Computed values

Within DFT (r2SCAN), CaIn2Ni (Cmcm) is found to have a magnetic moment of 0.00 μ_B/atom.

Bi2Ge3Se6 (Cm) was studied in a switching path (energies and Berry phases in r2SCAN+D4), where its intrinsic ferroelectric switching field E_sw equals 6.8 MV/cm.

Within r2SCAN+rVV10, a (134)-oriented Ga4Te11Zn9 surface (Pmm2) is found to have a surface energy of 0.50 J/m^2.

Within Ziman's formula (on r2SCAN's electron-phonon coupling, with PBEsol's spin-orbit correction), hexagonal B2Re (spin-orbit: if heavy) is found to have a temperature coefficient of the phonon-limited resistivity at room temperature (r2SCAN, with any spin-orbit correction) of 0.456 % per K.

B4TaZr (P6/mmm) (nonmagnetic calculation) was studied in DFT (r2SCAN), where its density equals 9.03 g/cm³, its cohesive energy equals 7.28 eV atom⁻¹ and its total DOS at the Fermi energy equals 0.171 per eV per atom.

O2V (P4/nmm) was studied in r2SCAN+U, where its highest magnetic moment on any atom equals 0.70 μB, its μ_0M_s equals 0.00 T and its energy of the lowest non-ferromagnetic order relative to the ferromagnetic state equals -25 meV per magnetic atom.

Sn5GeSi2 (I-4) (temperature: 300) was studied in Boltzmann equation in the hybrid HSE06, where its average κ_L at room temperature (HSE06, BTE) equals 26.64 W m⁻¹ K⁻¹, its lowest principal lattice thermal conductivity (LTC) at room temperature from an HSE06 phonon BTE calculation equals 25.00 W m⁻¹ K⁻¹, its lattice thermal conductivity anisotropy ratio κ_max/κ_min at room temperature (BTE, HSE06) equals 1.10, its mean phonon Γ/ω (HSE06, 300 K) equals 0.4 % and its off-diagonal fraction κ_OD/κ_L at room temperature from phonon Boltzmann transport at the HSE06 level equals 0.20 %.

Within DFT (r2SCAN), a (10-1)-oriented Cs6O7Ti2 surface (P2_1/c) is found to have a surface energy of 0.30 J/m^2.